Simulation summary

ordered SnS0.4Se0.6 (space group R-3m) by r2SCAN → theoretical density 5.683 g/cm3, nearest-neighbor distance averaged over all atoms 2.960 Å, lattice parameter along the a axis 4.198 Å, cell length c 51.37 Å, mean Sn-site bond distance (CN = 6) 2.968 Å
Cd2MnO3 (space group P63mc) by r2SCAN (remark: not the ground state) → theoretical density 5.961 g/cm3, nearest-neighbor distance averaged over all atoms 2.105 Å, lattice parameter along the a axis 3.528 Å, cell length c 16.94 Å, mean O-site bond distance (CN = 4) 2.150 Å
NaAgCdPbO4 (space group I-4) by r2SCAN → theoretical density 6.364 g/cm3, nearest-neighbor distance averaged over all atoms 2.154 Å, lattice parameter along the a axis 4.995 Å, cell length c 10.76 Å, mean interatomic distance between silver and its 4 nearest neighbouring atoms 2.326 Å, mean interatomic distance between sodium and its 4 nearest neighbouring atoms 2.287 Å
V2WIn (space group P4/mmm) by PBEsol → theoretical density 10.74 g/cm3, nearest-neighbor distance averaged over all atoms 2.669 Å, lattice parameter along the a axis 3.179 Å, cell length c 6.127 Å, mean V-site bond distance (CN = 9) 2.719 Å